DFT results

[GGA-PBEsol] AuSbTe in C2/m, no. 12: lattice constant a = 7.524 Å, lattice constant b = 4.226 Å, lattice constant c = 9.819 Å, density = 9.497 g/cm³, mean distance to the nearest neighbour = 2.759 Å, mean distance from Au to its 7 nearest neighbours = 2.899 Å
[GGA-PBEsol] CaMnNiP2 in I-4m2, no. 119, (100) facet, 3.8 Å thick film: calculated band gap = 0.0 eV